r2SCAN ΔSCF on r2SCAN+rVV10 geometries predicts that a C atom (in C9H24N3Zr; bonded to 2 H, N and C; one of 3 alike) of the adsorbed product of the step O-H* + Zr(NEtMe)4 → O-Zr(NEtMe)3* + HNEtMe on OH-terminated α-cristobalite SiO2(101) bearing 4.9 single Si–OH groups per square nanometer (coverage 0.61 per nm²) (remark: its lab check passed, but had no case like this; the product may have lower forms) has a C 1s core ionization energy (relative to the vacuum level of the surface with no adsorbate, calibrated using one experimental peak) of 290.85 eV.